DFT results

HfFeRuSi in F-43m; DFT-r2SCAN; largest shear thickness coupling k2 0.2 %; largest clamped film e31f 0.34 C/m²; largest harvesting figure 0.27 GPa
BaSb in P-62m, holes; r2SCAN + spin-orbit coupling (remark: The undoped crystal's own electrons and holes change the coefficient by 10 μV/K or more up to 10¹⁹ per cm³ at 600 K and up to 10²⁰ at 900 K, and the second set's often at heavier doping and lower temperature too. Those values, of which some even have their sign reversed, hang on the gap, and on giving electrons and holes the same relaxation time. r2SCAN usually makes a gap too narrow. HSE06 gives these bands a gap of 0.51 eV); Seebeck coefficient at 600 K (doping 1e+18 per cm³) -189 μV/K; Seebeck coefficient at 600 K (doping 1e+19 per cm³) 196 μV/K; Seebeck coefficient at 600 K (doping 1e+20 per cm³) 154 μV/K; Seebeck coefficient at 600 K (doping 1e+21 per cm³) 50 μV/K